[DFT-PBEsol] baddeleyite-type HfO2, interstitial Zr (Zr_{i}), in the lowest-lying minimum on its diffusion path (remark: a rival form or path lies close; not checked against measurements): algebraically smallest eigenvalue of P_ij, the elastic dipole tensor, in the +2 charge state with E_F at the valence-band edge (positive if the crystal expands) = -0.7 eV, middle eigenvalue of the elastic dipole tensor, charge state +2, E_F at the valence band maximum (positive for lattice expansion) = 16.9 eV, most positive principal value of the elastic dipole tensor for charge state +2, Fermi level pinned at the VBM (positive for an expansive defect) = 27.9 eV
[HSEsol] sapphire (Al2O3), vacant Al site (Va_{Al}), energetically preferred configuration in each charge state (remark: the supercell may bias an open shell's anisotropy; not checked against measurements): algebraically smallest eigenvalue of P_ij, the elastic dipole tensor, in the -2 charge state with E_F at the valence-band edge (positive if the crystal expands) = 0.3 eV, middle eigenvalue of the elastic dipole tensor, charge state -2, E_F at the valence band maximum (positive for lattice expansion) = 10.7 eV, most positive principal value of the elastic dipole tensor for charge state -2, Fermi level pinned at the VBM (positive for an expansive defect) = 13.1 eV
[DD-r2SCAN] zinc-blende Si0.5Ge0.5 in F-43m, #216, interstitial Br (Br_{i}), ordered alloy, at the energy minimum of the migration path (remark: a rival form or path lies close; not checked against measurements): algebraically smallest eigenvalue of P_ij, the elastic dipole tensor, in the +1 charge state with E_F at the valence-band edge (positive if the crystal expands) = 6.1 eV, middle eigenvalue of the elastic dipole tensor, charge state +1, E_F at the valence band maximum (positive for lattice expansion) = 8.5 eV, most positive principal value of the elastic dipole tensor for charge state +1, Fermi level pinned at the VBM (positive for an expansive defect) = 31.5 eV
[DD-r2SCAN] ZB InP, In-site Li (Li_{In}), energetically preferred configuration in each charge state: algebraically smallest eigenvalue of P_ij, the elastic dipole tensor, in the -1 charge state with E_F at the valence-band edge (positive if the crystal expands) = -5.8 eV, middle eigenvalue of the elastic dipole tensor, charge state -1, E_F at the valence band maximum (positive for lattice expansion) = -1.0 eV, most positive principal value of the elastic dipole tensor for charge state -1, Fermi level pinned at the VBM (positive for an expansive defect) = -1.0 eV
[DFT-HSE06] wurtzite AlN in P63mc, #186, Al-site In (In_{Al}), energetically preferred configuration in each charge state (remark: not checked against measurements): P_min (q = 0), lowest principal value of the elastic dipole tensor P_ij (P > 0 for expansion) = 11.5 eV, intermediate eigenvalue of the elastic dipole tensor in charge state 0 (positive for lattice expansion) = 11.5 eV, P_1 in the 0 charge state (elastic dipole principal values ordered P_1 ≥ P_2 ≥ P_3, positive for dilatation of the crystal) = 11.8 eV
[DFT-HSE06] ordered Hf0.5Zr0.5O2 in Pc, #7, vacant Hf site (Va_{Hf}), ordered phase of the alloy, minimum-energy defect configuration at each q (remark: not checked against measurements): algebraically smallest eigenvalue of P_ij, the elastic dipole tensor, in the -2 charge state with E_F at the valence-band edge (positive if the crystal expands) = -3.0 eV, middle eigenvalue of the elastic dipole tensor, charge state -2, E_F at the valence band maximum (positive for lattice expansion) = 9.2 eV, most positive principal value of the elastic dipole tensor for charge state -2, Fermi level pinned at the VBM (positive for an expansive defect) = 17.8 eV
[DFT-HSE06] 4H-SiC in P63mc, #186, P-vacancy pair (P_{C}–Va_{C}), energetically preferred configuration in each charge state (remark: not checked against measurements): algebraically smallest eigenvalue of P_ij, the elastic dipole tensor, in the +1 charge state with E_F at the valence-band edge (positive if the crystal expands) = 3.9 eV, middle eigenvalue of the elastic dipole tensor, charge state +1, E_F at the valence band maximum (positive for lattice expansion) = 4.8 eV, most positive principal value of the elastic dipole tensor for charge state +1, Fermi level pinned at the VBM (positive for an expansive defect) = 30.2 eV
[DFT-HSE06] monoclinic ZrO2 in P21/c, Cl on O's site next to a vacancy of O, in the lowest form on its migration path (remark: a rival form or path lies close; not checked against measurements): algebraically smallest eigenvalue of P_ij, the elastic dipole tensor, in the +1 charge state with E_F at the valence-band edge (positive if the crystal expands) = -2.7 eV, middle eigenvalue of the elastic dipole tensor, charge state +1, E_F at the valence band maximum (positive for lattice expansion) = 5.1 eV, most positive principal value of the elastic dipole tensor for charge state +1, Fermi level pinned at the VBM (positive for an expansive defect) = 18.1 eV
[DFT-r2SCAN] HfSiO4 in I41/amd, #141, Hf-site Y (Y_{Hf}), energetically preferred configuration in each charge state (remark: not checked against measurements): algebraically smallest eigenvalue of P_ij, the elastic dipole tensor, in the -1 charge state with E_F at the valence-band edge (positive if the crystal expands) = 13.4 eV, middle eigenvalue of the elastic dipole tensor, charge state -1, E_F at the valence band maximum (positive for lattice expansion) = 13.4 eV, most positive principal value of the elastic dipole tensor for charge state -1, Fermi level pinned at the VBM (positive for an expansive defect) = 13.8 eV
[DFT-r2SCAN] wurtzite GaN in P63mc, #186, Al-H pair (Al_{Ga}–H_{i}), energetically preferred configuration in each charge state (remark: not checked against measurements): algebraically smallest eigenvalue of P_ij, the elastic dipole tensor, in the -1 charge state with E_F at the valence-band edge (positive if the crystal expands) = -0.8 eV, middle eigenvalue of the elastic dipole tensor, charge state -1, E_F at the valence band maximum (positive for lattice expansion) = 0.3 eV, most positive principal value of the elastic dipole tensor for charge state -1, Fermi level pinned at the VBM (positive for an expansive defect) = 6.3 eV
[DFT-r2SCAN] cubic GaP, N-O pair (N_{P}–O_{P}), energetically preferred configuration in each charge state (remark: not checked against measurements): algebraically smallest eigenvalue of P_ij, the elastic dipole tensor, in the -1 charge state with E_F at the valence-band edge (positive if the crystal expands) = -26.7 eV, middle eigenvalue of the elastic dipole tensor, charge state -1, E_F at the valence band maximum (positive for lattice expansion) = -21.8 eV, most positive principal value of the elastic dipole tensor for charge state -1, Fermi level pinned at the VBM (positive for an expansive defect) = -9.4 eV
[DFT-r2SCAN] α-quartz SiO2, Si-site Os (Os_{Si}), energetically preferred configuration in each charge state (remark: the supercell may bias an open shell's anisotropy; not checked against measurements): algebraically smallest eigenvalue of P_ij, the elastic dipole tensor, in the +1 charge state with E_F at the valence-band edge (positive if the crystal expands) = -1.5 eV, middle eigenvalue of the elastic dipole tensor, charge state +1, E_F at the valence band maximum (positive for lattice expansion) = 1.3 eV, most positive principal value of the elastic dipole tensor for charge state +1, Fermi level pinned at the VBM (positive for an expansive defect) = 5.8 eV